Calculated properties

The neutral point defect V<sub>Al</sub> in a sheet of aluminum chloride oxide (simulation box of 24 atoms) was studied in HLE17 (remark: doubtful), where its E<sub>vac</sub> − E<sub>F</sub> equals 9.44 eV.
A (010) slab of HfTiNi<sub>2</sub> (space group P2<sub>1</sub>/m, no. 11) (d<sub>slab</sub> = 9.9 Å) was studied in LDA, where its E<sub>vac</sub> − E<sub>F</sub> equals 4.34 eV.
Within r2SCAN, a (10-10) slab of La<sub>3</sub>IrSn<sub>3</sub>Ge<sub>2</sub> (space group P-62m, no. 189) (d<sub>slab</sub> = 19.8 Å) (remark: doubtful: the cells may differ in a second way, such as a distortion that only some of them made, so their differences needn't come from the stated change) is found to have an E<sub>vac</sub> − E<sub>F</sub> of 2.66 eV.
The (001) surface of VNiGe (space group P21/m) (13.4 Å film) was studied in HSE06, where its E<sub>vac</sub> − E<sub>F</sub> equals 4.50 eV.
A neutral Se vacancy in a sheet of Ta5Se2 (28-atom cell) was studied in PBEsol (remark: doubtful), where its E<sub>vac</sub> − E<sub>F</sub> equals 3.84 eV.
A (11-20) slab of Pt<sub>2</sub>AuCu (space group P6<sub>3</sub>/mmc, no. 194) (d<sub>slab</sub> = 4.1 Å) was studied in PBEsol, where its E<sub>vac</sub> − E<sub>F</sub> equals 5.13 eV.
A (0001) slab of Pd<sub>3</sub>AuSb<sub>8</sub> (space group R-3, no. 148) (d<sub>slab</sub> = 11.3 Å) was studied in LDA, where its E<sub>vac</sub> − E<sub>F</sub> equals 4.58 eV.
Within r2SCAN, a (110) thin film of MgZrNi<sub>2</sub> (thickness ≈ 9 Å, Zn substituted for the outermost Mg) is found to have an E<sub>vac</sub> − E<sub>F</sub> of 3.93 eV.
Within PBEsol, a (110) slab of Y<sub>5</sub>GaAl<sub>4</sub> (space group P4/mmm, no. 123) (d<sub>slab</sub> = 10.1 Å) is found to have an E<sub>vac</sub> − E<sub>F</sub> of 3.35 eV.
Within SOGGA, the (001) surface of Pd8CuGe2 (space group Immm) (17.2 Å film) is found to have an E<sub>vac</sub> − E<sub>F</sub> of 4.94 eV.
Within N12, a (110) slab of Sr<sub>2</sub>In<sub>3</sub>Bi<sub>2</sub> (space group C2/m, no. 12) (d<sub>slab</sub> = 14.2 Å) is found to have an E<sub>vac</sub> − E<sub>F</sub> of 2.85 eV.
A (001) slab of Pd<sub>4</sub>As (space group P-42<sub>1</sub>c, no. 114) (d<sub>slab</sub> = 5.7 Å) was studied in HSEsol, where its E<sub>vac</sub> − E<sub>F</sub> equals 4.80 eV.
A (001) slab of ZrTa<sub>5</sub>Mo<sub>6</sub> (space group Immm, no. 71) (d<sub>slab</sub> = 13.6 Å) was studied in HSE06, where its E<sub>vac</sub> − E<sub>F</sub> equals 4.80 eV.
Within r2SCAN, a (10-10) slab of Ni<sub>2</sub>Cu<sub>7</sub> (space group P-31m, no. 162) (d<sub>slab</sub> = 7.5 Å) is found to have an E<sub>vac</sub> − E<sub>F</sub> of 4.30 eV.
Within r2SCAN, a (001) thin film of TaMoB (~8 Å thick, indexed on the ordered crystal's axes, outermost Mo replaced by W) is found to have an E<sub>vac</sub> − E<sub>F</sub> of 3.88 eV.
A sheet of Sn2Te2Se (space group R-3m) (2 layers) was studied in v2-sregTM, where its E<sub>vac</sub> − E<sub>F</sub> equals 4.82 eV.
A (100) slab of Ac<sub>4</sub>CoCl<sub>5</sub> (space group Immm, no. 71) (d<sub>slab</sub> = 6.0 Å) was studied in r2SCAN+rVV10, where its E<sub>vac</sub> − E<sub>F</sub> equals 2.53 eV.
A (110) slab of Mn<sub>3</sub>Fe<sub>4</sub> (space group C2/m, no. 12) (d<sub>slab</sub> = 7.6 Å) was studied in HSE06 (remark: doubtful: the result may owe much to the strain of another method's geometry), where its E<sub>vac</sub> − E<sub>F</sub> equals 4.22 eV.
Within HISS, a (101) slab of Ti<sub>2</sub>RuNi<sub>2</sub>Al<sub>5</sub> (space group P4/mmm, no. 123) (d<sub>slab</sub> = 11.4 Å) is found to have an E<sub>vac</sub> − E<sub>F</sub> of 3.84 eV.
Within PBEsol, a (10-10) slab of La<sub>3</sub>Rh<sub>2</sub>In<sub>3</sub> (space group P-62m, no. 189) (d<sub>slab</sub> = 19.8 Å) is found to have an E<sub>vac</sub> − E<sub>F</sub> of 2.66 eV.
Within rev-vdW-DF2, the (110) surface of Sc3Rh2Al (space group P4/mmm) (9.1 Å film) is found to have an E<sub>vac</sub> − E<sub>F</sub> of 4.12 eV.
A (110) slab of MgPtAgGa (space group F-43m, no. 216) (d<sub>slab</sub> = 8.9 Å) was studied in HSE06, where its E<sub>vac</sub> − E<sub>F</sub> equals 4.40 eV.
Within HSE06, a (001) slab of MgGaAs (space group C2, no. 5) (d<sub>slab</sub> = 15.0 Å) (remark: doubtful: the cell's symmetry or starting geometry may have kept it from a lower structure) is found to have an E<sub>vac</sub> − E<sub>F</sub> of 3.33 eV.
Within HSE06, a (001) slab of PtCuAl<sub>4</sub> (space group C2/m, no. 12) (d<sub>slab</sub> = 7.0 Å) (remark: doubtful) is found to have an E<sub>vac</sub> − E<sub>F</sub> of 4.47 eV.